Computed values

Task: estimate the PBEsol result for lanthanum yttrium oxide (La4Y2O9) [C2/m] (-0.75% (001) biaxial strain).
Answer: reciprocal of the direction-averaged inverse hole effective mass 1.643 m0, elastic strain energy 1.473 meV/atom and average in-plane stress (tensile positive) -1.882 GPa

Q: What does r2SCAN+rVV10 give for tin molybdenum selenide (SnMoSe4) [P3m1]?
A: The atomic volume is 23.6 A^3/atom.

Q: What does LDA give for CoFePt2Ni4 [Pmmm] (+0.8% biaxial strain in the (001) plane)?
A: The maximum first-shell Co–neighbour separation r_max is 2.554 Å and the ε_⊥ (normal to the (001) plane) is -0.938 %.

Task: estimate the PBEsol result for intermetallic PdAgCu2 [P4/mmm].
Answer: atomic volume 13.5 A^3/atom

Task: estimate the PBE result for spinel tricobalt tetroxide (-3% (001) biaxial strain).
Answer: maximum atom-resolved spin moment 2.259 μ_B and average in-plane stress (tensile positive) -9.221 GPa
As measured, Co3O4 (spinel, Fd-3m) has an ordered moment of 3.26 μB (for Co, 4.2 K, Co2+ on tetrahedral A sites).

Q: What does PBE+D3(BJ) give for hafnium vanadium selenide (HfVSe4) [P-3m1]?
A: The electronic density of states near the Fermi level (within about 0.4 eV) is 0.463 states/eV per atom, the spin polarization near the Fermi level is 59.10 % and the maximum atom-resolved spin moment is 1.222 μ_B.

Q: What does PBEsol give for ZrMoO5 [I4mm] (at 12 GPa)?
A: The crystal density is 4.263 g cm⁻³, the average nearest-neighbour interatomic distance is 1.813 Å, the shortest O nearest-neighbour distance is 1.693 Å, the maximum first-shell O–neighbour separation r_max is 1.986 Å and the ΔV/V is -22.31 %.

Q: What does HSE06@PBE give for Zn2SeTe [P3m1]?
A: The theoretical band gap is 1.33 eV.
Measurements on ZnSe0.5Te0.5 (alloy, F-43m) find a band gap of 2.3 eV.

Task: estimate the PET-MAD-S 1.6 (machine-learned potential) result for PbGe2Te3 [P-3m1] (-0.5% biaxial strain in the (0001) plane).
Answer: atomic volume 29.3 A^3/atom

Q: What does PBE give for ZrSi3O8 [Fmm2] (-3% [001] uniaxial strain, lateral dimensions fixed)?
A: The average nearest-neighbour interatomic distance is 1.638 Å, the shortest O nearest-neighbour distance is 1.607 Å and the maximum first-shell O–neighbour separation r_max is 1.623 Å.

Q: What does PBEsol give for ordered In0.75Ga0.25P [Cm]?
A: The effective mass of electrons is 0.06 m0.

Task: estimate the PBE result for B1 strontium telluride (+2.4% strain applied along the [001] axis).
Answer: atomic volume 38.7 A^3/atom

Task: estimate the PET-MAD-S 1.6 (machine-learned potential) result for PbZnSeTe [R3m].
Answer: E_f -0.46 eV atom⁻¹

Q: What does MACE-MPA-0 (machine-learned potential) give for Bi4O4TeSe [Cmmm] (remark: without LO-TO splitting)?
A: The highest Γ-point phonon frequency is 455 cm-1.

Q: What does r2SCAN+D3(BJ)-ATM give for intermetallic DyZnTl [P63/mmc] (at the lattice parameters of LaZnTl)?
A: The theoretical band gap is 0.00 eV.

Q: What does PET-OMat-S (machine-learned potential) give for ordered InSe0.5S0.5 [Cm] (ordered, space group Cm, 50% unlike pairs) (remark: doubtful: it includes the strain energy of another functional's geometry)?
A: The E − E(Cm order, 39% unlike pairs) is -1.352 meV/atom.